DFT results

Ga2AlN2P (space group Cm, No. 8)
functional: PBEsol
volume: 13.6 Å3/atom

CuZrSe2 (space group P-3m1), on the lattice of LiZrSe2
functional: PBEsol
density of states within about 0.2 eV of the Fermi energy: 0.463 states/eV per atom
average Fermi velocity: 4.583 10⁵ m/s
free-carrier plasma energy averaged over all directions: 4.000 eV
unscreened plasma energy in the basal plane: 4.654 eV
Drude plasma energy ħω_p along the c axis: 2.167 eV
ρ × λ (directional average): 16.54 10⁻¹⁶ Ω m²

FeGaPb (space group F-43m)
functional: PBEsol
remark: not the ground state
computed band gap: 0.00 eV

CaPb4Se2S3 (space group C2/m, No. 12)
functional: PET-OMat-S (machine-learned potential)
formation energy per atom: -0.85 eV/atom

MgBeSbH (space group P3m1, No. 156)
functional: PET-OMAD-S (machine-learned potential)
c44: 20.37 GPa
Voigt-Reuss-Hill Poisson ratio ν_VRH: 0.365
polycrystalline longitudinal elastic wave velocity vl: 4.396 km s⁻¹
vt (polycrystal): 2.027 km s⁻¹
θD^el: 275.9 K

NbWSSe3 (space group P3m1, No. 156)
functional: optPBE-vdW
c33: 39.97 GPa
c44: 7.88 GPa
Voigt-Reuss-Hill Poisson ratio ν_VRH: 0.259

Ge3C (space group R-3m, No. 166), in the unit cell of Si3C
functional: r2SCAN
remark: without LO-TO splitting
highest Γ-point phonon frequency: 743 cm-1

titanium gallium silicide TiGaSi (space group Cmcm, No. 63), -1.2% isotropic strain within the (001) plane
functional: PBEsol
computed band gap: 0.00 eV

Si5C (space group P-6m2, No. 187), -3% [1-100] uniaxial strain, lateral dimensions fixed
functional: r2SCAN
remark: without LO-TO splitting
highest Γ-point phonon frequency: 743 cm-1

BaSr3Br4I4 (space group I4mm, No. 107)
functional: PBEsol
arithmetic mean of the Voigt and Reuss shear moduli: 9.42 GPa
isotropic Young's modulus in the Voigt–Reuss–Hill (VRH) scheme: 25.40 GPa
frequency of the highest optical mode at Γ in the computed cell: 152.2 cm-1
Voigt-Reuss-Hill Poisson ratio ν_VRH: 0.349
polycrystalline longitudinal elastic wave velocity vl: 2.858 km s⁻¹
vt (polycrystal): 1.377 km s⁻¹

TaSnSSe3 (space group P3m1, No. 156)
functional: rVV10
cell parameter a: 3.612 Å
cell length c: 12.60 Å
D_calc: 6.632 g/cc
average nearest-neighbour interatomic distance: 2.674 Å

ordered Cd0.75Mg0.25O (space group Pmmm, No. 47)
functional: HSE06
volume: 12.3 Å3/atom

BaSbAuTe3 (space group P21/m)
functional: PBEsol
D_calc: 7.236 g/cc
average nearest-neighbour interatomic distance: 2.995 Å
cell parameter a: 9.075 Å
unit-cell edge length b: 4.449 Å
conventional unit cell angle β: 102.3 deg
mean distance d_avg of the 6 nearest atoms from the Sb site: 3.051 Å

Sc2BiSbO8 (space group Cmmm, No. 65)
functional: r2SCAN
remark: doubtful: two programs disagree under PBEsol
computed band gap: 1.00 eV

beryllium mercury magnesium telluride BeHg2MgTe4 (space group I-4, No. 82)
functional: MACE-MPA-0 (machine-learned potential)
arithmetic mean of the Voigt and Reuss shear moduli: 15.97 GPa
isotropic Young's modulus in the Voigt–Reuss–Hill (VRH) scheme: 42.16 GPa
c11: 51.51 GPa
c12: 31.22 GPa
c13: 33.09 GPa
c33: 52.75 GPa

BeCN2 (space group I-4m2), +1% uniaxial strain along [001]
functional: PET-OMat-S (machine-learned potential)
energy relative to the unstrained structure: 1.062 meV per atom
σ_uniaxial (tensile > 0): 3.738 GPa

Sc3Ni2Zn (space group P4/mmm)
functional: PET-OMat-S (machine-learned potential)
remark: without LO-TO splitting
highest Γ-point phonon frequency: 255 cm-1

barium strontium zirconium oxide BaSrZr2O6 (space group R3, No. 146)
functional: r2SCAN
computed band gap: 5.23 eV

Nb2Ni intermetallic (space group I4/mcm, No. 140), (100) biaxial strain, ε∥ = +2.4%, ε⊥ = 0
functional: HSE06
remark: without LO-TO splitting
highest Γ-point phonon frequency: 301 cm-1

AlSiTe3 (space group C2/m), +0.5% biaxial strain in the (001) plane
functional: r2SCAN+rVV10
remark: without LO-TO splitting
highest Γ-point phonon frequency: 502 cm-1

silver gold aluminum sulfide AgAuAl2S4 (space group I-4, No. 82)
functional: HSE06
volume: 21.1 Å3/atom

cadmium yttrium gallium silicide Cd2Y6Ga3Si (space group I4mm, No. 107)
functional: SevenNet-l3i5 (machine-learned potential)
formation energy per atom: -0.54 eV/atom

scandium zinc hafnium oxide Sc2ZnHfO6 (space group R3, No. 146)
functional: r2SCAN+D3(BJ)
static k value: 19.1

strontium magnesium nitride SrMg2N2 (space group P-3m1, No. 164)
functional: AM05
volume: 14.3 Å3/atom